Titanium diffusion by exchange with a vacancy in NbN (niobium nitride) (P-6m2, #187) (on Nb's site, paired with a vacancy of Nb, rich limits set by the pure elements or spontaneous vacancies, ignoring other compounds) was studied in RPBE on r²SCAN geometries (remark: the same calculation in r2SCAN missed its lab check; diffusion in real samples may be far faster), where its activation energy of diffusion with equilibrium vacancies (Nb-rich) equals 5.71 eV and its activation energy of diffusion with equilibrium vacancies (N-rich) equals 3.80 eV. Iron diffusion by exchange with a vacancy in TaN (tantalum nitride) (P-6m2, #187) (on Ta's site, paired with a vacancy of Ta, rich limits set by the pure elements or spontaneous vacancies, ignoring other compounds) was studied in r2SCAN (remark: this method missed its lab check; diffusion in real samples may be far faster), where its activation energy of diffusion with equilibrium vacancies (Ta-rich) equals 6.34 eV and its activation energy of diffusion with equilibrium vacancies (N-rich) equals 3.69 eV.